{"compound": "epsilon-FeSi", "space_group": "P213", "system": "-1% biaxial strain in the (111) plane", "method": "GGA-PBEsol", "energy relative to the unstrained cell [meV/atom]": 3.671, "mean in-plane stress, positive in tension [GPa]": -5.301}